{"compound": "Zn3MgSe4", "space_group": "P-43m, #215", "system": "Cr_Mg defect, ordered alloy", "method": "r2SCAN", "nearest-neighbor Cr-Se distance (charge state -1) [Å]": 2.55, "Δr(Cr) from the lattice site, q = -1 [Å]": 0.01}
{"compound": "amorphous SiO2 with one OH group to six Si, containing one interstitial Ni atom", "system": "charge state 0, averaged over cells", "method": "DD-PBE0 on r²SCAN geometries", "remark": "not checked against measurements; the glass is a bond-switching model; a lower path may be missing", "migration barrier over 10 Å from the lowest-energy site [eV]": 2.32}
{"compound": "amorphous In-Ga oxide (In:Ga = 1:2)", "system": "O atom (bonded to 1 In and 2 Ga at 1.83 to 2.23 Å), defect-free, quenched sample 8", "method": "LAK on r²SCAN geometries", "remark": "such values missed their lab check; a learned potential made the glass", "¹⁷O quadrupole coupling C_Q (eQV_zz/h) [MHz]": -3.46}
{"compound": "F out-diffusion at the Mo/Si-terminated tetragonal MoSi2(110) surface", "system": "the most weakly bound atom of an adsorbed layer of 5.6 F atoms/nm² (3 per cell), with the others left on the surface, from its most stable site 2.15 to 4.3 Å deep to that on the surface", "method": "RPBE on rescaled rev-vdW-DF2 geometries", "remark": "not checked against measurements; run without spin, though it may be magnetic; metastable, as a structure with a displaced host atom lies over 1 eV lower; a lower route may have been missed; the saddle leads to a state with a displaced host atom; not the effective barrier, as the route passes a lower minimum that would trap the atom", "energy of the saddle point relative to the starting site, without zero-point energy [eV]": 0.06}
{"compound": "interstitial O near the interface of amorphous Al2O3 on bixbyite In2O3(001)", "system": "0.0 Å into the amorphous Al2O3 from interface 2, bonded to 1 Al + 1 In + 1 O at charge +2, bonded to 4 In at charge -2", "method": "HISS", "remark": "one site in one model; one charge is only metastable; the defect moves or rebonds away from this site; its depth differs with its charge; the same calculation in HSE06 missed its lab check", "E_V-referenced ε(0/-1) of bixbyite In2O3 [eV]": 3.71}
{"compound": "FE Hf0.5Zr0.5O2(111) (Pca2_1) between (111)-oriented rhodium plates with no voltage across them", "system": "6 cation planes thick, ordered alloy, fcc Rh strained to fit the film, abrupt single-domain model, polarization counted from cubic fluorite, with 1/2 O removed and 1/2 N added for each outermost cation at its top interface, polarized toward the top interface", "method": "TASK on r²SCAN+rVV10 geometries", "remark": "the same calculation in HSE06 missed its lab check", "n-type Schottky barrier with polarisation pointing away from the interface [eV]": 2.38, "electron barrier height for polarization directed toward the interface [eV]": 2.06, "Schottky barrier for holes Φ_Bp (P away from the contact) [eV]": 2.95, "depth of the valence-band maximum below the electrode Fermi level (P toward the interface) [eV]": 3.26}
{"compound": "monoclinic (P21/c) HfO2 with Sc on 6.25% of the cation sites and H on 3.12% of the anion sites", "system": "stress-free, one quasi-random Hf30Sc2O62H2 cell", "method": "r²SCAN+rVV10", "mean static dielectric constant at fixed strain": 16.9, "lowest eigenvalue of the clamped static dielectric tensor": 14.1, "second-largest principal static permittivity at constant strain": 17.6, "largest principal static dielectric constant at fixed strain": 18.9}
{"compound": "amorphous 3:2:1 indium-gallium-zinc oxide", "system": "O atom (bonded to 3 In and 1 Ga at 2.10 to 2.18 Å), pristine structure from quench run 3", "method": "LAK on r²SCAN geometries", "remark": "such values missed their lab check; a learned potential made the glass", "¹⁷O quadrupole coupling C_Q (eQV_zz/h) [MHz]": 1.70}
{"compound": "hafnium dioxide", "space_group": "Pca2_1, #29", "system": "Ti_Hf defect, charge +2, spin 1, about C1 symmetry, nucleus: O with 3 Hf at 2.02 to 2.22 Å, 2.66 Å from the atom with the most spin", "method": "r²SCAN on HSE06 geometries", "remark": "a lower, rearranged state exists; the electron may be partly the host's own", "eQV_zz/h at the ¹⁷O nucleus [MHz]": 1.86, "local spin population from Voronoi analysis [electrons]": 0.079}
{"compound": "GaAlAs2 in the P-4m2 structure with 12.5% Si occupancy of the Al sublattice (1.4×10²¹ cm⁻³)", "system": "neutral dopants arranged periodically in an ordered alloy, fixed undoped r2SCAN cell, without spin-orbit interaction", "method": "r2SCAN", "remark": "not checked against measurements", "E_F relative to the CB edge (undoped host, rigid bands, equal number of added electrons) [eV]": 0.552, "Fermi-level DOS of the undoped crystal in the rigid-band approximation (RBA) at the same electron density n [per eV per cm³]": 7.2e+21}
{"compound": "NiSi", "space_group": "Pnma", "system": "cleavage on the (110) plane, MnP-type structure, axes b < a < c, a corrugated cut whose sides interlock by 0.40 Å, with Si outermost on both sides", "method": "r2SCAN", "remark": "this cut was chosen for its relaxed work, and a flat one may break fewer bonds", "cleavage stress σ at an opening of 0.15 Å (unrelaxed) [GPa]": 16.2, "cleavage stress σ at an opening of 0.3 Å (unrelaxed) [GPa]": 24.5, "cleavage stress σ at an opening of 0.45 Å (unrelaxed) [GPa]": 28.0, "cleavage stress σ at an opening of 0.6 Å (unrelaxed) [GPa]": 28.8, "cleavage stress σ at an opening of 0.8 Å (unrelaxed) [GPa]": 27.7, "cleavage stress σ at an opening of 1.05 Å (unrelaxed) [GPa]": 24.3}
{"compound": "WO3 in the amorphous state", "system": "reaction W-O + H2S → W-SH + H-O of one molecule with one W-O bond, at one 1.7 Å bond picked for a low product, with the attacked W bonded to 4 O, and the leaving O to 1 W", "method": "r²SCAN on r²SCAN+rVV10 geometries", "remark": "not checked against measurements; a learned potential made the glass; other bonds change too; its cells are open ones, with large voids; the search is unsure in glasses with a metal", "energy of the unreacted molecule adjacent to the bond vs. the isolated molecule and guest-free glass [eV]": -0.12}
{"compound": "bare GaN(10-10) surface", "system": "F atom (bonded to Mo, and to Ga of the surface; F-Mo 2.10 Å, F-surface Ga 1.95 Å) of intact adsorbed MoF6, areal coverage of 1.01 per square nanometer", "method": "r²SCAN ΔSCF on r²SCAN+rVV10 geometries", "remark": "not checked against measurements", "ΔBE(F 1s) vs. F bonded to Mo in MoF6(g) [eV]": -2.91, "initial-state contribution to the F 1s core-level shift relative to F bonded to Mo in gas-phase MoF6 [eV]": -1.46, "core-hole screening part of the F 1s CLS relative to F bonded to Mo in an isolated MoF6 molecule [eV]": -1.45}
{"compound": "gas-phase protonolysis TS for MoF5 + H2O2 → Mo(OOH)F4 + HF", "system": "doublet reaction channel", "method": "ωB97X-D3(BJ)", "imaginary frequency ν‡ (absolute value) [1/cm]": 726, "sum of Hirshfeld atomic charges Σq over the fragment from reactant 1 [e]": -0.04, "sum of atomic spin populations over the first reactant": 0.98}
{"compound": "dissociation step *COOH → *CO + *OH on the (100) facet of HfN terminated by both Hf and N", "method": "RPBE//rev-vdW-DF2", "forward barrier E_a,fwd, referenced to the adsorbed reactant [eV]": 0.53}
{"compound": "the gas-phase dissociative electron attachment e⁻ + ZrCl3(O2CH) → ZrCl2(O2CH) + Cl⁻", "method": "CCSD(T)//ωB97X-D3(BJ)", "remark": "not checked against measurements", "thermodynamic threshold energy at 0 K [eV]": 1.20}
{"compound": "(0001)-oriented hexagonal La2O3 with a hydroxylated surface carrying 10.0 OH sites per nm²", "system": "C atom (in C2H3O2; bonded to 2 O and C) of reacted acetic acid (split into C2H3O2 (on La) and H (on O)), areal coverage of 0.83 per square nanometer", "method": "r²SCAN on r²SCAN+rVV10 geometries", "remark": "one of several forms of this termination; the surface is metastable, as it has a lower form; other products may be lower; a little less sure, as it converged slowly", "atoms-in-molecules (AIM) charge on C with the core vacancy present and its charge counted [e]": 0.47, "Bader electrons gained by the adsorbate upon core-hole creation (overestimates the charge transfer)": 0.18}
{"compound": "2H-molybdenum(IV) sulfide", "system": "F_S-O_S, 2H polytype, at the measured lattice, charge 0, Cs symmetry, local vibrational mode: the 3rd highest of 4", "method": "HSE06", "ω_harm [1/cm]": 509}
{"compound": "rhenium", "space_group": "P6_3/mmc, #194", "system": "Mg diffusion by exchange with a vacancy, Re-site substitutional–vacancy pair, vacancy also on the Re site", "method": "optB86b-vdW on r²SCAN geometries", "remark": "not checked against measurements", "in-plane migration barrier, (001) plane [eV]": 1.70, "E_m (3D), upper bound [eV]": 1.85, "peak energy of the highest impurity–vacancy exchange step, measured from the most strongly bound impurity–vacancy pair [eV]": 0.80, "binding energy of the solute–vacancy pair (positive values mean binding) [eV]": 0.23}
{"compound": "N dangling bond (backed by two Si) near the interface of Si3N4 on GaN(1-100)", "system": "3.1 Å into the amorphous Si3N4 from interface 1, total charge 0, reaction: N• + H2 → N-H + H", "method": "r²SCAN+rVV10 + transition-state theory with a kT/h prefactor", "remark": "one path at one site in one model; not checked against measurements", "log10 of the forward rate constant (s⁻¹) from the ZPE-corrected barrier at 125 °C": 9.8, "log10 of the forward rate constant (s⁻¹) from the ZPE-corrected barrier at 400 °C": 11.3, "log10 k_−1 (k_−1 in s⁻¹, reverse step, ZPE-corrected) at 125 °C": 2.3, "log10 k_−1 (k_−1 in s⁻¹, reverse step, ZPE-corrected) at 400 °C": 6.9}
{"compound": "vacancy on the Si site near the Al2O3-on-4H-SiC(0001) interface", "system": "in 4H-SiC, 4.0 Å from C-face Al2O3/4H-SiC(000-1) interface 2, site coordinated by 4 C", "method": "HSE06", "remark": "one site in one model; the defect moves or rebonds away from this site; includes a wider rearrangement of the stack; involves a charge that breaks a bond of the interface's own; a broken-symmetry spin state; this method missed its lab check", "defect effective U parameter centered on charge state 0 [eV]": 0.52}
{"compound": "SiH2I2* → SiH2I* + I* on Si-terminated C54-TiSi2(111) with preadsorbed C6H6 at 1.7 nm⁻²", "system": "supercell area of 1.82 nm²", "method": "rev-vdW-DF2", "remark": "the saddle has no imaginary mode on a rigid slab", "iodine-silicon distance in the activated complex (bond being broken) [Å]": 3.53, "net Bader charge of the adsorbate at the transition state [e]": -0.62, "E_ZPE(TS) − E_ZPE(IS) [eV]": 0.00}
{"compound": "monoclinic HfO2, space group P21/c, doped with scandium (12.5% of cation sites) and containing 3.12% compensating oxygen vacancies", "system": "epitaxially strained to the (111) plane of the polar phase at +2% biaxial strain, in its own lowest-energy orientation, single Hf28Sc4O62 SQS", "method": "r2SCAN", "remark": "not checked against measurements", "ΔE relative to the polar Pca2_1 film [meV per formula unit]": 0.3}
{"compound": "Nb2O5 in the amorphous state", "system": "reaction Nb-O + CH3OH → Nb-OCH3 + H-O of one molecule with one Nb-O bond, for one 1.8 Å Nb–O bond selected for low product energy, attacked Nb coordinated by 5 O, leaving O by 2 Nb, Nb–O–Nb angle 142°", "method": "r²SCAN+rVV10", "remark": "a learned potential made the glass; other bonds change too; the attacked bond doesn't fully break", "zero-point energy (ZPE) contribution to the transition state energy, referenced to the isolated molecule and the empty glass [eV]": -0.03, "ZPE correction to ΔE_rxn (relative to the separated gas molecule and glass) [eV]": 0.10}
{"compound": "a-Al2O3-coated a-InGa3Zn2O8", "system": "Ga atom (bonded to 4 O at 1.85 to 1.92 Å and 1 H at 1.95 Å; bonded to the added H; 1.0 Å into the amorphous InGa3Zn2O8 from the interface) at an O vacancy with added 2 H (charge +2; 0.1 Å into the amorphous Al2O3 from the interface) in a stack", "method": "HSE06 ΔSCF", "remark": "atoms' shifts narrowly missed their lab check; one small model of the interface; includes a wider rearrangement of the stack", "ΔE_B(Ga 2p) relative to the same atom in the defect-free system [eV]": 0.18}
{"compound": "a-SiO2-coated MoS2 monolayer", "system": "O atom (bonded to 2 Si at 1.62 Å with an angle of 129°; 5.3 Å from the defect's centre; 6.3 Å into the amorphous SiO2 from the interface) at an O vacancy (charge 0; 2.7 Å into the amorphous SiO2 from the interface) in a stack", "method": "HSE06 on HSE06+D3(BJ) geometries", "remark": "one small model of the interface", "ground-state intrinsic atomic orbital charge q_IAO of O [e]": -0.93}
{"compound": "OH/TiC(100) adsorption system with a bare substrate", "system": "molecular adsorption, coverage 0.82 nm⁻²", "method": "r²SCAN+rVV10", "remark": "this method missed its lab check; at best metastable, as a reacted form is lower in r2SCAN+rVV10", "adsorption energy (negative if bound) [eV]": -2.70}
{"compound": "cyclo[C(CH2)CHCHCHCH] adsorbed on Al-terminated D023-ZrAl3(110)", "method": "RPBE//rev-vdW-DF2", "remark": "the same calculation in rev-vdW-DF2 missed its lab check", "adsorption energy E_ads (negative = bound) [eV]": -0.99, "formation energy referenced to gas-phase CH4 and H2 [eV]": 7.44}
{"compound": "anatase titanium(IV) oxide", "space_group": "I4_1/amd, #141", "system": "Y_Ti defect, total spin moment of 1 μB in the 0 charge state and 0 μB in the -1 charge state", "method": "r²SCAN + one-dimensional multiphonon theory with HSE06 coupling", "remark": "the same atoms are lower as another defect; the host also self-traps holes; from an extrapolated curve; such values missed their lab check badly, and real capture can be far faster", "σ_p (direct multiphonon, 300 K, q = -1) [cm²]": 2.4e-16}
{"compound": "thermal ALD of Ni2Si on Ni-terminated δ-Ni2Si(100) (axes b < a < c) from Ni(EtCp)2, then SiHCl3, then H2", "system": "doses: 10 Pa for 2 s then 100 Pa for 10 s then 100 Pa for 10 s, with 5 s purges", "method": "a mean-field microkinetic model on optB88-vdW//rev-vdW-DF2 (worse than guessing on published processes)", "remark": "this model missed its lab check; growth from the precursor alone may be false; the model has no sink for the precursor's carbon, so any that stays limits growth; no sign that the precursor is stable; the window has gaps", "atomic layer deposition window, upper temperature (scanned 50–400 °C) [°C]": 175}
{"compound": "In-Zn-O in the amorphous phase (In:Zn at. ratio 1:5)", "system": "metal atom (of those within 4 Å) whose 1s level changes most at interstitial H (charge +1)", "method": "r²SCAN ΔSCF", "remark": "not checked against measurements; a learned potential made the glass; without the cell's charged background, about 0.2 eV higher per unit of positive charge; some sites include a lasting rearrangement of the glass", "average Zn 2p binding energy shift for 25 sites occupied by Zn, with respect to the Zn average in the defect-free film [eV]": 0.18, "Zn 2p BE shift vs. the defect-free film's Zn mean (lowest of 25 Zn sites) [eV]": -0.37, "maximum ΔE_B(Zn 2p) over 25 Zn-occupied sites, referenced to the mean for Zn in the defect-free film [eV]": 0.85, "average Zn 2p binding energy shift of the 3 Zn atoms coordinated by 3 O, with respect to the Zn average in the defect-free film [eV]": 0.60, "average Zn 2p binding energy shift of the 21 Zn atoms coordinated by 4 O, with respect to the Zn average in the defect-free film [eV]": 0.13}
{"compound": "aqueous conversion of [Ce(C2H6O2)(H2O)6]³⁺ (distorted square antiprismatic, doublet, ligand bound by 2 alcohol OH, protonated at coordinated alcohol O ×2) to [Ce(C2H6O2)(H2O)7]³⁺ (square antiprismatic, doublet, ligand bound by 1 alcohol OH, protonated at alcohol O and coordinated alcohol O)", "system": "balanced by liquid water; ligand, in any protonation state: ethylene glycol", "method": "ωB97M-V/SMD//B3LYP-D4 with no outer waters", "remark": "not checked against measurements", "change in standard Gibbs free energy at 25 °C [kJ mol⁻¹]": 11.3}